We ran HSE on the point defect Au_Hf^0 in AuHf4S8 (I-4m2, no. 119) (26-site supercell, all Δμ = 0 relative to the elemental phases) (remark: doubtful: it includes the strain energy of another functional's geometry) and found that its defect formation energy is 4.83 eV.

When a neutral Si-on-Ge antisite (site 4 of 7) in SiGe (P1) (28-atom cell, Si-rich) is calculated with SCAN (remark: doubtful: it includes the strain energy of another functional's geometry), the defect formation energy is 0.04 eV.

When the point defect Va_Hg^0 in Hg2Sb2O7 pyrochlore (44-site supercell, all Δμ = 0 relative to the elemental phases) is calculated with SCAN+rVV10 (remark: doubtful: it includes the strain energy of another functional's geometry), the defect formation energy is 4.06 eV.

When the point defect P_Sb^0 in Ga8P5Sb3 (R3, no. 146) (32-site supercell, all Δμ = 0 relative to the elemental phases) is calculated with GGA-PBEsol, the defect formation energy is -0.61 eV.

We ran HSE on the point defect Va_U^0 in UH2O4 (Cmce, no. 64) (56-site supercell, all Δμ = 0 relative to the elemental phases) (remark: doubtful: it includes the strain energy of another functional's geometry) and found that its defect formation energy is 17.19 eV.

When the point defect Va_Se^0 in Zn3CdS3Se (Pma2, no. 28) (32-site supercell, all Δμ = 0 relative to the elemental phases) is calculated with vdW-DF3-opt1 (remark: doubtful: it includes the strain energy of another functional's geometry), the defect formation energy is 2.92 eV.

We ran LDA on the point defect Nb_Sc^0 (site 2 of 2) in Nb2TaSc3C6 (C2/m, no. 12) (36-site supercell, all Δμ = 0 relative to the elemental phases) (remark: doubtful: it includes the strain energy of another functional's geometry) and found that its defect formation energy is -0.06 eV.

When a neutral Cr-on-Co antisite in CrMn2Co (P4/mmm) (32-atom cell, from the pure elements) is calculated with GGA-PBEsol (remark: doubtful), the defect formation energy is 0.27 eV.

We ran HSE on the point defect Fe_Pd^0 in PdFe4Nb (F-43m, no. 216) (24-site supercell, all Δμ = 0 relative to the elemental phases) (remark: doubtful: it includes the strain energy of another functional's geometry) and found that its defect formation energy is 0.43 eV.

We ran r²SCAN on the point defect Y_i^0 in Bi2SnY4 (I-42d, no. 122) (28-site supercell, all Δμ = 0 relative to the elemental phases) and found that its defect formation energy is 3.15 eV.

We ran vdW-DF2 on the point defect Va_Zn^0 (site 1 of 2) in Zn2Hg2Se3Te (R3m, no. 160) (32-site supercell, all Δμ = 0 relative to the elemental phases) (remark: doubtful: it includes the strain energy of another functional's geometry) and found that its defect formation energy is 1.46 eV.

We ran rMS-RPBEl on the point defect Va_Ga^0 (site 1 of 2) in AlGa3P2Sb2 (Amm2, no. 38) (32-site supercell, all Δμ = 0 relative to the elemental phases) (remark: doubtful: it includes the strain energy of another functional's geometry) and found that its defect formation energy is 2.19 eV.